DFT results

NiAs-type IrSn [P63/mmc] by CHGNet 0.3.0 (machine-learned potential) → min. optical phonon freq. at Γ (imag. as negative) 31.48 cm⁻¹
anhydrite (CaSO4) [Cmcm] by MACE-MPA-0 (machine-learned potential) → min. optical phonon freq. at Γ (imag. as negative) 67.38 cm⁻¹
trigonal PtPdTe₂ [#164] by GGA-PBEsol → min. optical phonon freq. at Γ (imag. as negative) 56.85 cm⁻¹
cubic Sc₃GaN₄ [#215] by GGA-PBE → min. optical phonon freq. at Γ (imag. as negative) 200.9 cm⁻¹
anatase TiO2 [I41/amd], -3% biaxial strain in the (100) plane by SevenNet-l3i5 (machine-learned potential) → min. optical phonon freq. at Γ (imag. as negative) 46.81 cm⁻¹
tetragonal SnGeSi₆ [#111], pressure: 2 GPa by GFN1-xTB (tight binding) → min. optical phonon freq. at Γ (imag. as negative) 53.06 cm⁻¹
trigonal Al₂GaSb₂As [#156] by PET-OMAD-S (machine-learned potential) → min. optical phonon freq. at Γ (imag. as negative) 41.67 cm⁻¹
rhombohedral GaInPAs [#160], (0001)-plane biaxial strain: +1%, cell clamped out of plane by GGA-PBEsol → min. optical phonon freq. at Γ (imag. as negative) 54.14 cm⁻¹
orthorhombic FeLi₃N₂ [#72] by MACE-MPA-0 (machine-learned potential) → min. optical phonon freq. at Γ (imag. as negative) 136.9 cm⁻¹
monoclinic InSe [C2/m] by r2SCAN+D3(BJ) → min. optical phonon freq. at Γ (imag. as negative) 62.29 cm⁻¹
hexagonal GaBP₂ [#187] by LDA → min. optical phonon freq. at Γ (imag. as negative) -207.6 cm⁻¹
Cu2InGaO4 [C2/m] by GGA-PBEsol → min. optical phonon freq. at Γ (imag. as negative) 94.88 cm⁻¹
monoclinic Al₂NiRh [#12] by PET-OMat-S (machine-learned potential) → min. optical phonon freq. at Γ (imag. as negative) 144.2 cm⁻¹
orthorhombic Zr₂SnBaO₆ [#38] by GGA-PBEsol → min. optical phonon freq. at Γ (imag. as negative) -89.83 cm⁻¹
hexagonal NbLiO₂ [#194], +1% equibiaxial strain in (0001) by GGA-PBE → min. optical phonon freq. at Γ (imag. as negative) 63.30 cm⁻¹, relative permittivity ε_r (electronic contribution, averaged over directions) 8.779, directionally averaged long-wavelength refractive index 2.963
Zn2SeTe [R3m] by r²SCAN → min. optical phonon freq. at Γ (imag. as negative) 48.70 cm⁻¹